Calculated properties

TiW in No. 227
functional: r2SCAN
net moment: 0.42 μB per atom

Rb10Cu2Cd3Sn3Sb2 in No. 63
functional: r2SCAN
energy of formation: -0.32 eV per atom